When heavily doped GaAs (F-43m) with 3.12% substitution of As by Te ([Te] = 6.9×10²⁰ cm⁻³) (periodic neutral impurities, r2SCAN lattice of the undoped host, spin-orbit coupling neglected) is calculated with TASK on r2SCAN geometries (remark: the same calculation in HSE06 missed its lab check), the theoretical doping-induced change in the separation of the host-like conduction and valence band edges is 0.010 eV.
We ran r²SCAN on heavily Zn-doped GaN (P6₃mc) at a doping level of 6.1×10²⁰ cm⁻³ (1.39% of Ga replaced) (periodic neutral impurities, r2SCAN lattice of the undoped host, spin-orbit coupling neglected) (remark: the same calculation in HSE06 missed its lab check) and found that its theoretical doping-induced change in the separation of the host-like conduction and valence band edges is -0.061 eV.
When heavily silicon-doped InP (F-43m, 1.2×10²¹ dopant atoms/cm³ on 6.25% of the phosphorus sites) (periodic doping, neutral charge state, lattice vectors held at pristine r2SCAN+rVV10 values, SOC off) is calculated with LAK on r2SCAN geometries (remark: the same calculation in HSE06 missed its lab check), the theoretical doping-induced change in the separation of the host-like conduction and valence band edges is -0.082 eV.
When Sn-substituted 3C-SiC (F-43m, 0.926% of the Si sublattice, dopant concentration 4.5×10²⁰ cm⁻³) (periodic neutral impurities, r2SCAN lattice of the undoped host, spin-orbit coupling neglected) is calculated with TASK on r2SCAN geometries (remark: the same calculation in HSE06 missed its lab check), the theoretical doping-induced change in the separation of the host-like conduction and valence band edges is 0.000 eV.
We ran HSE06 on r2SCAN geometries on In2O3 (Ia-3) with Al on 6.25% of the In sites (1.9×10²¹ cm⁻³) (periodic array of neutral dopants, site beside 6 O, at the undoped r2SCAN lattice, site symmetry -3, no spin-orbit coupling) (remark: this method missed its lab check; another form is close in energy, and other methods may prefer it) and found that its theoretical doping-induced change in the separation of the host-like conduction and valence band edges is 0.003 eV.
When Ge (Fd-3m) with Sb on 3.12% of the Ge sites (1.4×10²¹ cm⁻³) (periodic array of neutral dopants, at the undoped r2SCAN lattice, no spin-orbit coupling, conduction band edge taken at L) is calculated with HSE06 on r2SCAN geometries (remark: this method missed its lab check; the band edge that is followed isn't the host's outermost in this method), the theoretical doping-induced change in the separation of the host-like conduction and valence band edges is -0.002 eV.